Compound, Symmetry, Functional, Calculated VBM–CBM gap [eV]
ordered Mg0.1875Hg0.0625Zn0.75Te, "I-4m2, tetragonal", DD-RSH-CAM with spin-orbit coupling, 2.4
BaO6PdTe, "P312, trigonal", HSE06, 3.3